Calculated properties

Q: What does N12 give for HfAgZn<sub>2</sub> (space group Fm-3m)?
A: The lowest Γ-point phonon frequency excluding acoustic modes (imaginary reported as negative) is 119.8 cm⁻¹, the reflectance at 589 nm is 48.77 %, the RI at 589 nm is 2.953, the optical extinction coefficient at a wavelength of 589 nm is 2.726, the RI at 193 nm is 1.645 and the optical extinction coefficient at a wavelength of 193 nm is 2.364.

Task: estimate the hybrid DFT (HSE06) result for Hf7AlC2N2 (space group Pmm2) (-1.5% biaxial strain in the (001) plane).
Answer: DOS within ~0.4 eV of E<sub>F</sub> 0.323 states/eV per atom

Q: What does DFT (r2SCAN) give for MgBeMn2Te4 (space group R3m) (remark: not the ground state)?
A: The θ<sub>D</sub>^el is 196.4 K.

Task: estimate the DFT-PBEsol result for Sc4Co2NiZn (space group R-3m).
Answer: formation energy -0.38 eV/atom

Task: estimate the DFT (LDA) result for 2H-WTe2 (space group P63/mmc) (at 4 GPa).
Answer: V/N 22.3 Å³/atom

Task: estimate the OFR2 result for Zr3TaCr8 (space group R3m).
Answer: DOS within ~0.4 eV of E<sub>F</sub> 0.729 states/eV per atom

Q: What does DFT-PBEsol give for La<sub>2</sub>NiCu (space group Amm2)?
A: The V/N is 22.8 Å³/atom.

Q: What does DFT (r2SCAN) give for SrVF<sub>6</sub> (space group Fm-3m)?
A: The net magnetic moment μ is 0.12 μB per atom.

Task: estimate the DD-RSH-CAM result for O2BrF (space group Cc) (at 1 GPa).
Answer: calculated lowest direct bandgap 6.643 eV

Task: estimate the r2SCAN+D3(BJ) result for ZnSeO<sub>4</sub> (space group I4<sub>1</sub>/a) (uniaxial strain ∥ [100]: +0.75%).
Answer: calculated density 5.065 g cm⁻³, mean nearest-neighbour distance 1.719 Å, shortest Zn–neighbor distance in the first coordination shell 2.009 Å and largest Zn–ligand distance in the first coordination shell 2.009 Å

Task: estimate the DFT-PBEsol result for MnRhPd<sub>6</sub> (space group Fmmm) (constrained to the MnRhNi<sub>6</sub> lattice).
Answer: mean nearest-neighbour distance 2.474 Å and Pd-site bond length averaged over the 12 nearest neighbours 2.507 Å

Q: What does SG4 give for CsHBr<sub>2</sub> (space group I4/mcm) (remark: without LO-TO splitting)?
A: The highest phonon wavenumber at q = 0 (without LO–TO splitting) is 1011 cm⁻¹.